| formula | case | method | Bi–N(ring) Wiberg bond index | Bi–O<sub>w</sub> Wiberg bond index (min) | max Wiberg BO for Bi–aqua bonds |
|---|---|---|---|---|---|
| triply charged cation [Bi(C<sub>3</sub>H<sub>4</sub>N<sub>2</sub>)(H<sub>2</sub>O)<sub>7</sub>]³⁺ in water | dodecahedral, singlet, ligand bound by 1 ring N, protonated at ring N; ligand, in any protonation state: pyrazole | ωB97M-V/SMD//B3LYP-D4 with no outer waters | 0.39 | 0.17 | 0.26 |
| triply charged cation [Bi(C<sub>6</sub>H<sub>5</sub>N<sub>3</sub>)(H<sub>2</sub>O)<sub>8</sub>]³⁺ in water | tricapped trigonal prismatic, singlet, ligand bound by 1 ring N, protonated at ring N; ligand, in any protonation state: benzotriazole | ωB97M-V/SMD//B3LYP-D4 with no outer waters | 0.29 | 0.17 | 0.23 |